| Crystal | Space group | System | Method | Remark | Result |
|---|---|---|---|---|---|
| La<sub>5</sub>PSe<sub>4</sub> | I4/mmm, no. 139 | - | DFT-LDA | - | density of states within about 0.4 eV of the Fermi energy 0.462 states/eV per atom |
| SnGe2Si5 | P3m1 | neutral Ge interstitial, 48-atom cell | DFT-LDA | - | density of states within about 0.4 eV of the Fermi energy 0.223 states/eV per atom |
| RuNi | P3m1, no. 156 | copper on the nickel site (Cu<sub>Ni</sub>) (site 3 of 4), with 25% copper | HSE | - | density of states within about 0.4 eV of the Fermi energy 0.713 states/eV per atom |
| Sc<sub>2</sub>ZrZn | P4/mmm, no. 123 | neutral scandium antisite on the zirconium site (Sc<sub>Zr</sub>), simulation box of 32 atoms | LDA (VWN) | - | density of states within about 0.4 eV of the Fermi energy 1.120 states/eV per atom |
| A15 Nb<sub>3</sub>Sb | - | - | MS2 | - | density of states within about 0.4 eV of the Fermi energy 0.714 states/eV per atom |
| AuCuSn<sub>2</sub> | P-1, no. 2 | - | N12 | - | density of states within about 0.4 eV of the Fermi energy 0.348 states/eV per atom |
| Ti<sub>3</sub>NbMn<sub>4</sub> | Pmmm, no. 47 | vanadium on the titanium site (14-fold site), site fraction 1/12 | GGA-PBEsol | - | density of states within about 0.4 eV of the Fermi energy 0.950 states/eV per atom |
| L12-ordered Au<sub>3</sub>Cu | - | mercury on the gold site (Hg<sub>Au</sub>), with 8.33% mercury | WC | - | density of states within about 0.4 eV of the Fermi energy 0.289 states/eV per atom |
| In2GaP2As | P-3m1 | neutral In-on-P antisite, 24-atom cell | r²SCAN | - | density of states within about 0.4 eV of the Fermi energy 0.344 states/eV per atom |
| RuCoNiAl | I-4m2, no. 119 | neutral cobalt vacancy (V<sub>Co</sub>), simulation box of 32 atoms | HISS | - | density of states within about 0.4 eV of the Fermi energy 0.255 states/eV per atom; spin polarization around the Fermi energy -3.25 %; total spin magnetic moment of the cell 31.03 Bohr magnetons; maximum spin magnetic moment on a single atom 2.371 Bohr magnetons |
| Ti6Al2N | Fm-3m | V substituting for Ti, 1 in 24 | GGA-PBEsol | - | density of states within about 0.4 eV of the Fermi energy 1.036 states/eV per atom |
| MgGa<sub>5</sub> | R32, no. 155 | calcium on the magnesium site (Ca<sub>Mg</sub>), with 25% calcium | HSE12s | doubtful | density of states within about 0.4 eV of the Fermi energy 0.330 states/eV per atom |
| CaAu<sub>2</sub> | Imma, no. 74 | neutral interstitial hydrogen (H<sub>i</sub>), simulation box of 24 atoms | r2SCAN+D4 | - | density of states within about 0.4 eV of the Fermi energy 0.310 states/eV per atom |
| TiCo<sub>4</sub>Pt | F-43m, no. 216 | - | DFT-LDA | - | density of states within about 0.4 eV of the Fermi energy 1.428 states/eV per atom; spin polarization around the Fermi energy -56.88 %; maximum spin magnetic moment on a single atom 1.367 Bohr magnetons |
| VAl<sub>2</sub> | Fddd, no. 70 | zinc on the aluminum site (Zn<sub>Al</sub>) (next to 8 Al and 4 V), site fraction 1/32 | GGA-PBEsol | doubtful: it relaxed to a cell whose proportions differ from the given one's by over 8% | density of states within about 0.4 eV of the Fermi energy 0.674 states/eV per atom |
| RuNiSi | P3m1, no. 156 | zinc on the nickel site (Zn<sub>Ni</sub>) (next to 3 Ni, 6 Ru and 5 Si), site fraction 1/12 | r²SCAN | - | density of states within about 0.4 eV of the Fermi energy 0.559 states/eV per atom |